{"compound": "dimanganese nitride", "space_group": "Pnnm, #58", "lab value": "Mn2N (orthorhombic, Pbcn): ordered moment 1.6 μB (for Mn, 120 K)", "method": "HSE06", "largest spin moment on one atom [μB]": 2.941}
{"compound": "PbTiS3", "space_group": "Pm-3m, #221", "method": "r2SCAN", "volume [Å³ per atom]": 21.6}